First-principles data

PaPt$_{3}$ (P6$_{3}$/mmc, no. 194), (0001) slab, slab: large; the study of adsorption in BEEF-vdW (on RPBE's structures); spread of the adsorption energy of C over BEEF-vdW's ensemble: 0.49 eV; spread of the adsorption energy of O over BEEF-vdW's ensemble: 0.21 eV; spread of the adsorption energy of C less that of O over BEEF-vdW's ensemble: 0.54 eV
WNiP2 (P63/mmc), (10-14) surface, slab: large; the study of adsorption in BEEF-vdW (on RPBE's structures); spread of the adsorption energy of C over BEEF-vdW's ensemble: 0.17 eV; spread of the adsorption energy of O over BEEF-vdW's ensemble: 0.11 eV; spread of the adsorption energy of C less that of O over BEEF-vdW's ensemble: 0.20 eV
SmIrIn (P$\bar{6}$2m, no. 189), (11$\bar{2}$1) slab; the study of adsorption in BEEF-vdW (on RPBE's structures); spread of the adsorption energy of C over BEEF-vdW's ensemble: 0.40 eV